- Nb2Ta5 [R-3m], on the lattice of Nb2W5: AM05 near-Fermi-level density of states (DOS, window half-width ≈ 0.2 eV) 1.230 states/eV per atom
- ScPt2Zn2 [P4/mmm]: hybrid DFT (HSE06) near-Fermi-level density of states (DOS, window half-width ≈ 0.2 eV) 0.463 states/eV per atom
- V5CuOs4 [P4/mmm], on the lattice of V5CuFe4: AM05 near-Fermi-level density of states (DOS, window half-width ≈ 0.2 eV) 1.124 states/eV per atom
- Ti2Zr2O [P4/mmm], +1.6% biaxial strain in the (110) plane: DFT (r2SCAN) near-Fermi-level density of states (DOS, window half-width ≈ 0.2 eV) 0.967 states/eV per atom, energy difference ΔE with respect to the unstrained lattice 6.480 meV atom⁻¹, mean biaxial stress (tension positive) 4.005 GPa
- Pd3Al [I4/mmm]: BLYP near-Fermi-level density of states (DOS, window half-width ≈ 0.2 eV) 0.405 states/eV per atom, ⟨vF⟩ 6.096 10⁵ m/s
- Hf4N3 [R-3m], (0001) biaxial strain, ε = +1.5%: WC near-Fermi-level density of states (DOS, window half-width ≈ 0.2 eV) 0.377 states/eV per atom
- Ta2Mo2AgCu3 [P4mm]: SG4 near-Fermi-level density of states (DOS, window half-width ≈ 0.2 eV) 0.811 states/eV per atom
- La2Fe2Al2C [C2/m]: MS0 near-Fermi-level density of states (DOS, window half-width ≈ 0.2 eV) 0.563 states/eV per atom